Computed values

Within GGA-PBEsol, Ca₂HfO₄ [#139] is found to have a hole mass (harmonic mean over directions) of 1.401 m_e. Cd2SnSe3S [Cm] was studied in PET-MAD-S 1.6 (machine-learned potential), where its shear modulus (Hill average) equals 12.85 GPa, its Young's modulus (Hill average) equals 33.34 GPa, its Poisson's ratio (Hill average) equals 0.297, its longitudinal speed of sound in a polycrystal equals 2.989 km/s, its transverse speed of sound in a polycrystal equals 1.605 km/s and its elastic Debye temperature equals 173.4 K. LuCu₆S₈ [#225] was studied in r²SCAN, where its volume equals 22 Å³/atom. Mg₂Zn₃O₅ [#44] (biaxially strained by -4.5% in the (001) plane) was studied in r²SCAN (remark: doubtful), where its hole mass (harmonic mean over directions) equals 0.937 m_e. Within vdW-DF-cx, TaPt2 [Immm] is found to have a density of states within about 0.2 eV of the Fermi level of 0.527 states/eV per atom and a mean Fermi velocity of 6.017 10⁵ m/s. Ba₂ZnAg₃Sn₄ [#115] was studied in r²SCAN, where its energy of formation equals -0.4 eV/atom. Within GGA-PBEsol, BaPtCdGa2 [I-4m2] is found to have a density of states within about 0.2 eV of the Fermi level of 0.669 states/eV per atom. Within GGA-PBEsol, W₂MnPd₉ [#123] is found to have a volume of 15 Å³/atom.